r2SCAN predicts that tetragonal Zr₂Ru₅B₂Sb (P4/mbm, no. 127) has a plasma frequency ω_p of 2.60 eV, a r.m.s. Fermi speed of 3.37 ×10⁵ m/s, a resistivity–mean free path product (ρλ) of 27.5 ×10⁻¹⁶ Ω m², a minimum unscreened plasma frequency of 1.72 eV, a maximum plasma frequency of 3.78 eV and a best-axis ρλ of 14.6 ×10⁻¹⁶ Ω m².
r2SCAN gives MnIr3Al4 (Pmmm) a plasma frequency ω_p of 4.29 eV, a r.m.s. Fermi speed of 5.40 ×10⁵ m/s, a resistivity–mean free path product (ρλ) of 16.5 ×10⁻¹⁶ Ω m², a minimum unscreened plasma frequency of 3.30 eV, a maximum plasma frequency of 5.14 eV and a best-axis ρλ of 11.3 ×10⁻¹⁶ Ω m².
r2SCAN gives CaLaMg2Co (P4/mmm) a plasma frequency ω_p of 3.05 eV, a r.m.s. Fermi speed of 4.24 ×10⁵ m/s, a resistivity–mean free path product (ρλ) of 24.2 ×10⁻¹⁶ Ω m², a minimum unscreened plasma frequency of 2.27 eV, a maximum plasma frequency of 4.18 eV and a best-axis ρλ of 13.3 ×10⁻¹⁶ Ω m².
r²SCAN+rVV10 gives orthorhombic Sr₃Pd (Cmcm, no. 63) a plasma frequency ω_p of 2.00 eV, a r.m.s. Fermi speed of 3.67 ×10⁵ m/s, a resistivity–mean free path product (ρλ) of 48.8 ×10⁻¹⁶ Ω m², a minimum unscreened plasma frequency of 1.53 eV, a maximum plasma frequency of 2.24 eV and a best-axis ρλ of 40.3 ×10⁻¹⁶ Ω m².
r²SCAN+U gives rhombohedral Ba₄PuRu₃O₁₂ (R3̄m, no. 166) a plasma frequency ω_p of 0.48 eV, a r.m.s. Fermi speed of 1.09 ×10⁵ m/s, a resistivity–mean free path product (ρλ) of 266 ×10⁻¹⁶ Ω m², a minimum unscreened plasma frequency of 0.35 eV, a maximum plasma frequency of 0.67 eV and a best-axis ρλ of 154 ×10⁻¹⁶ Ω m².
r²SCAN+U gives rhombohedral Eu₃MnO₆ (R3̄, no. 148) a plasma frequency ω_p of 0.37 eV, a r.m.s. Fermi speed of 0.31 ×10⁵ m/s, a resistivity–mean free path product (ρλ) of 122 ×10⁻¹⁶ Ω m², a minimum unscreened plasma frequency of 0.30 eV, a maximum plasma frequency of 0.40 eV and a best-axis ρλ of 108 ×10⁻¹⁶ Ω m².
r2SCAN gives orthorhombic Cu₂BSe₃ (Cmc2₁, no. 36) a plasma frequency ω_p of 2.48 eV, a r.m.s. Fermi speed of 2.62 ×10⁵ m/s, a resistivity–mean free path product (ρλ) of 22.4 ×10⁻¹⁶ Ω m², a minimum unscreened plasma frequency of 2.04 eV, a maximum plasma frequency of 2.72 eV and a best-axis ρλ of 18.7 ×10⁻¹⁶ Ω m².
r2SCAN predicts that monoclinic BaCrN₃ (P2₁/m, no. 11) has a plasma frequency ω_p of 1.23 eV, a r.m.s. Fermi speed of 2.80 ×10⁵ m/s, a resistivity–mean free path product (ρλ) of 97.4 ×10⁻¹⁶ Ω m², a minimum unscreened plasma frequency of 0.81 eV, a maximum plasma frequency of 1.61 eV and a best-axis ρλ of 60.0 ×10⁻¹⁶ Ω m².
r²SCAN+rVV10 predicts that monoclinic Ba₆Pt₂As (C2/m, no. 12) has a plasma frequency ω_p of 1.51 eV, a r.m.s. Fermi speed of 2.99 ×10⁵ m/s, a resistivity–mean free path product (ρλ) of 67.9 ×10⁻¹⁶ Ω m², a minimum unscreened plasma frequency of 1.33 eV, a maximum plasma frequency of 1.61 eV and a best-axis ρλ of 61.4 ×10⁻¹⁶ Ω m².
r2SCAN gives trigonal Mg₃Ag₄In₂Ga₂ (P3̄m1, no. 164) a plasma frequency ω_p of 6.64 eV, a r.m.s. Fermi speed of 10.2 ×10⁵ m/s, a resistivity–mean free path product (ρλ) of 11.7 ×10⁻¹⁶ Ω m², a minimum unscreened plasma frequency of 6.54 eV, a maximum plasma frequency of 6.69 eV and a best-axis ρλ of 11.6 ×10⁻¹⁶ Ω m².
r2SCAN gives trigonal CuAg₈ (P3̄1m, no. 162) a plasma frequency ω_p of 8.60 eV, a r.m.s. Fermi speed of 13.5 ×10⁵ m/s, a resistivity–mean free path product (ρλ) of 9.23 ×10⁻¹⁶ Ω m², a minimum unscreened plasma frequency of 8.20 eV, a maximum plasma frequency of 8.79 eV and a best-axis ρλ of 8.89 ×10⁻¹⁶ Ω m².
r²SCAN+rVV10 gives tetragonal BaCaIr₂Si₂ (P4mm, no. 99) a plasma frequency ω_p of 2.90 eV, a r.m.s. Fermi speed of 3.96 ×10⁵ m/s, a resistivity–mean free path product (ρλ) of 25.1 ×10⁻¹⁶ Ω m², a minimum unscreened plasma frequency of 2.86 eV, a maximum plasma frequency of 2.98 eV and a best-axis ρλ of 24.2 ×10⁻¹⁶ Ω m².
r2SCAN predicts that orthorhombic Ir₅Pt (Cmmm, no. 65) has a plasma frequency ω_p of 8.07 eV, a r.m.s. Fermi speed of 6.16 ×10⁵ m/s, a resistivity–mean free path product (ρλ) of 4.99 ×10⁻¹⁶ Ω m², a minimum unscreened plasma frequency of 7.44 eV, a maximum plasma frequency of 8.56 eV and a best-axis ρλ of 4.55 ×10⁻¹⁶ Ω m².
r2SCAN predicts that Zr5NiSb3 (P63/mcm) has a plasma frequency ω_p of 3.09 eV, a r.m.s. Fermi speed of 3.23 ×10⁵ m/s, a resistivity–mean free path product (ρλ) of 18.6 ×10⁻¹⁶ Ω m², a minimum unscreened plasma frequency of 2.21 eV, a maximum plasma frequency of 4.34 eV and a best-axis ρλ of 9.99 ×10⁻¹⁶ Ω m².
r2SCAN gives orthorhombic NbV₂As₃ (Pmc2₁, no. 26) a plasma frequency ω_p of 0.94 eV, a r.m.s. Fermi speed of 1.80 ×10⁵ m/s, a resistivity–mean free path product (ρλ) of 107 ×10⁻¹⁶ Ω m², a minimum unscreened plasma frequency of 0.77 eV, a maximum plasma frequency of 1.04 eV and a best-axis ρλ of 90.7 ×10⁻¹⁶ Ω m².
r2SCAN predicts that tetragonal La₂ScPd₃Ge₄ (P4̄m2, no. 115) has a plasma frequency ω_p of 3.42 eV, a r.m.s. Fermi speed of 4.83 ×10⁵ m/s, a resistivity–mean free path product (ρλ) of 21.6 ×10⁻¹⁶ Ω m², a minimum unscreened plasma frequency of 1.63 eV, a maximum plasma frequency of 4.02 eV and a best-axis ρλ of 15.9 ×10⁻¹⁶ Ω m².
r2SCAN predicts that monoclinic CuSnO(AsO₄) (C2/c, no. 15) has a plasma frequency ω_p of 0.57 eV, a r.m.s. Fermi speed of 1.34 ×10⁵ m/s, a resistivity–mean free path product (ρλ) of 294 ×10⁻¹⁶ Ω m², a minimum unscreened plasma frequency of 0.50 eV, a maximum plasma frequency of 0.64 eV and a best-axis ρλ of 211 ×10⁻¹⁶ Ω m².
r2SCAN gives monoclinic Eu₃Al₂Ge₄ (C2/m, no. 12) a plasma frequency ω_p of 1.35 eV, a r.m.s. Fermi speed of 2.60 ×10⁵ m/s, a resistivity–mean free path product (ρλ) of 77.6 ×10⁻¹⁶ Ω m², a minimum unscreened plasma frequency of 1.01 eV, a maximum plasma frequency of 1.68 eV and a best-axis ρλ of 54.8 ×10⁻¹⁶ Ω m².
r2SCAN predicts that tetragonal MgVRh (P4/nmm, no. 129) has a plasma frequency ω_p of 2.57 eV, a r.m.s. Fermi speed of 2.95 ×10⁵ m/s, a resistivity–mean free path product (ρλ) of 26.7 ×10⁻¹⁶ Ω m², a minimum unscreened plasma frequency of 1.12 eV, a maximum plasma frequency of 3.05 eV and a best-axis ρλ of 19.2 ×10⁻¹⁶ Ω m².
r²SCAN+rVV10 gives Au3ZrTe4 (P-43m) a plasma frequency ω_p of 2.66 eV, a r.m.s. Fermi speed of 3.99 ×10⁵ m/s and a resistivity–mean free path product (ρλ) of 28.8 ×10⁻¹⁶ Ω m².
r2SCAN gives tetragonal LaPd₈ (I4/mmm, no. 139) a plasma frequency ω_p of 4.04 eV, a r.m.s. Fermi speed of 3.21 ×10⁵ m/s, a resistivity–mean free path product (ρλ) of 12.0 ×10⁻¹⁶ Ω m², a minimum unscreened plasma frequency of 3.95 eV, a maximum plasma frequency of 4.22 eV and a best-axis ρλ of 10.2 ×10⁻¹⁶ Ω m².
r2SCAN predicts that tetragonal LaFe₂Si₂ (I4/mmm, no. 139) has a plasma frequency ω_p of 2.80 eV, a r.m.s. Fermi speed of 3.14 ×10⁵ m/s, a resistivity–mean free path product (ρλ) of 20.5 ×10⁻¹⁶ Ω m², a minimum unscreened plasma frequency of 2.60 eV, a maximum plasma frequency of 3.17 eV and a best-axis ρλ of 16.4 ×10⁻¹⁶ Ω m².
r2SCAN gives monoclinic BiSc₆Se₂S₃ (C2/m, no. 12) a plasma frequency ω_p of 3.09 eV, a r.m.s. Fermi speed of 4.30 ×10⁵ m/s, a resistivity–mean free path product (ρλ) of 24.0 ×10⁻¹⁶ Ω m², a minimum unscreened plasma frequency of 2.27 eV, a maximum plasma frequency of 3.59 eV and a best-axis ρλ of 19.1 ×10⁻¹⁶ Ω m².
r2SCAN gives monoclinic La₆Ir₃Sb (P2₁/m, no. 11) a plasma frequency ω_p of 1.65 eV, a r.m.s. Fermi speed of 2.31 ×10⁵ m/s, a resistivity–mean free path product (ρλ) of 44.9 ×10⁻¹⁶ Ω m², a minimum unscreened plasma frequency of 1.39 eV, a maximum plasma frequency of 1.88 eV and a best-axis ρλ of 34.5 ×10⁻¹⁶ Ω m².
r2SCAN gives orthorhombic MgAgGa₆ (Cmmm, no. 65) a plasma frequency ω_p of 8.58 eV, a r.m.s. Fermi speed of 12.3 ×10⁵ m/s, a resistivity–mean free path product (ρλ) of 8.54 ×10⁻¹⁶ Ω m², a minimum unscreened plasma frequency of 8.39 eV, a maximum plasma frequency of 8.78 eV and a best-axis ρλ of 8.10 ×10⁻¹⁶ Ω m².
r2SCAN gives tetragonal FeZn₂Ga (I4/mmm, no. 139) a plasma frequency ω_p of 3.12 eV, a r.m.s. Fermi speed of 3.90 ×10⁵ m/s, a resistivity–mean free path product (ρλ) of 22.7 ×10⁻¹⁶ Ω m², a minimum unscreened plasma frequency of 2.86 eV, a maximum plasma frequency of 3.24 eV and a best-axis ρλ of 21.7 ×10⁻¹⁶ Ω m².
r2SCAN predicts that orthorhombic Ba₃Pd₆In₅ (Immm, no. 71) has a plasma frequency ω_p of 3.56 eV, a r.m.s. Fermi speed of 4.78 ×10⁵ m/s, a resistivity–mean free path product (ρλ) of 20.1 ×10⁻¹⁶ Ω m², a minimum unscreened plasma frequency of 3.14 eV, a maximum plasma frequency of 4.11 eV and a best-axis ρλ of 15.2 ×10⁻¹⁶ Ω m².
r²SCAN+rVV10 predicts that tetragonal CaLa₂CBi (P4/mmm, no. 123) has a plasma frequency ω_p of 3.03 eV, a r.m.s. Fermi speed of 4.49 ×10⁵ m/s, a resistivity–mean free path product (ρλ) of 24.7 ×10⁻¹⁶ Ω m², a minimum unscreened plasma frequency of 2.87 eV, a maximum plasma frequency of 3.34 eV and a best-axis ρλ of 22.5 ×10⁻¹⁶ Ω m².
r2SCAN gives cubic Y₁₂Co₆Ga (Im3̄, no. 204) a plasma frequency ω_p of 1.27 eV, a r.m.s. Fermi speed of 1.48 ×10⁵ m/s, a resistivity–mean free path product (ρλ) of 49.3 ×10⁻¹⁶ Ω m² and a spin polarization of the current of -29 %.
r2SCAN predicts that tetragonal CaLa₂YCo (P4/mmm, no. 123) has a plasma frequency ω_p of 3.01 eV, a r.m.s. Fermi speed of 3.05 ×10⁵ m/s, a resistivity–mean free path product (ρλ) of 18.1 ×10⁻¹⁶ Ω m², a minimum unscreened plasma frequency of 2.95 eV, a maximum plasma frequency of 3.14 eV and a best-axis ρλ of 16.1 ×10⁻¹⁶ Ω m².
r2SCAN gives orthorhombic MgPdAl₃ (Pnma, no. 62) a plasma frequency ω_p of 4.69 eV, a r.m.s. Fermi speed of 7.38 ×10⁵ m/s, a resistivity–mean free path product (ρλ) of 17.8 ×10⁻¹⁶ Ω m², a minimum unscreened plasma frequency of 3.84 eV, a maximum plasma frequency of 5.98 eV and a best-axis ρλ of 11.4 ×10⁻¹⁶ Ω m².
r2SCAN predicts that orthorhombic CuNbS₃ (Cmcm, no. 63) has a plasma frequency ω_p of 1.05 eV, a r.m.s. Fermi speed of 3.09 ×10⁵ m/s, a resistivity–mean free path product (ρλ) of 141 ×10⁻¹⁶ Ω m², a minimum unscreened plasma frequency of 0.88 eV, a maximum plasma frequency of 1.28 eV and a best-axis ρλ of 99.2 ×10⁻¹⁶ Ω m².